BaW₂N₄ in Pmm2, no spin; DFT-r2SCAN; D_calc 9.14 g/cm^3; cohesive energy of the solid 5.94 eV atom⁻¹; density of states at the Fermi level 0.163 per eV per atom